Crystal	Space group	Theory	Density of states within about 0.2 eV of the Fermi level [states/eV per atom]
tetragonal LaIrFeB2	I-4m2	DFT (r2SCAN)	0.372
hexagonal AlB2	P6/mmm	hybrid DFT (HSE06)	0.106